Simulation summary

Calculations on MoTa4CN4 (Amm2) with r2SCAN+rVV10 yield a net magnetic moment μ of 0.0 μ_B/atom. With vdW-DF3-opt2, we obtain for TlOBr (Pmmn) a calculated difference between the minimum direct gap and the fundamental band gap of the freestanding monolayer of 0.05 eV, an isolated-layer ionization energy IE (work function if metallic) of 7.30 eV, a vacuum potential step across an isolated monolayer of 0.00 eV, a calculated band gap increase from bulk to freestanding monolayer of 0.51 eV and a total magnetic moment per area of an isolated single layer of 0 μB per nm². With DFT-r2SCAN, we obtain for AuKF4 (Pm-3m) an E_form of -1.9 eV atom⁻¹. With DFT-r2SCAN, we obtain for Lu2TaNbO8 (P2) an electronic contribution to the dielectric constant from r2SCAN of 4.56. Calculations on CuZrF6 (P-1) with r2SCAN+rVV10 yield a maximum on-site magnetic moment of 0.81 μB, a μ_0M of 0.00 T and a min(E_non-FM) − E_FM of -1 meV per magnetic atom. Calculations on ReTa (Pm-3m) with DFT-r2SCAN yield a ρ_calc of 18.84 g/cc, a cohesive energy of 8.26 eV atom⁻¹ and a total density of states (TDOS) at E_F of 0.207 per eV per atom. Calculations on Eu3BN2Cl3 (C2) with r2SCAN+U, with Eu²⁺ and U = 5 eV yield a r2SCAN+U energy of the lowest unoccupied 4f state of 10.6 eV and an uppermost filled 4f level position calculated with r2SCAN + Hubbard U of 0.4 eV. Calculations on SrPt3Au2 (P6/mmm) with DFT-r2SCAN yield an E_form of -0.6 eV atom⁻¹. Calculations on BiGeTe3 (R-3) with r2SCAN+D4 yield a net magnetic moment μ of 0.0 μ_B/atom. Calculations on xenotime YPO4 (I41/amd) with DFT (LDA) yield an E_form of -3.4 eV atom⁻¹. With DFT-r2SCAN, we obtain for Pt5Gd (P6/mmm) a net magnetic moment μ of 1.2 μ_B/atom. Calculations on SbCl5 (C2/m) with r2SCAN+D4 yield an E_form of -0.9 eV atom⁻¹.